Computed values

compound	space group	system	theory	remark	E_form [eV per atom]	experiment
AuNiPdIn	P3m1	-	SCAN	doubtful: it includes the strain energy of another functional's geometry	0.12	-
BaPbHf2O6	P4/mmm	-	PBEsol	-	-3.08	-
arsenic sulfoiodide	Pnma	-	WC	doubtful: it includes the strain energy of another functional's geometry	-0.28	-
MgAu3	P6_3/mmc	-	r2SCAN	-	-0.41	-
ZrTiBr2	-	2D slab	MACE-MPA-0 (machine-learned potential)	doubtful: it includes the strain energy of another functional's geometry	-0.92	-
Yb2RbTlS2Se2	R3m	1 + 1 superlattice	PBEsol	doubtful	-1.38	-
Pb5SnS6	C2/m	-	r2SCAN	-	-0.63	-
potassium tetrafluoroaluminate	I-4m2	-	AM05	doubtful: it includes the strain energy of another functional's geometry	-3.21	-
Zn2TeSe	P3m1	-	PET-MAD-S 1.6 (machine-learned potential)	-	-0.70	-
cubic lanthanum aluminate	Pm-3m	-	LDA	doubtful: it includes the strain energy of another functional's geometry	-3.69	La2Al2O6 (R-3c): formation enthalpy = -3588 kJ/mol (298 K)
Mo2SSeTe2	P3m1	-	PBE+D3(BJ)	-	-0.52	-
AgPb	P4/mmm	1 + 1 superlattice	PBEsol	-	0.09	-